First-principles data

compound, space group, method, shear modulus G [GPa], Young's modulus of elasticity [GPa]
Mg11As4Se5, I-4m2, DFT (r2SCAN), 24, 62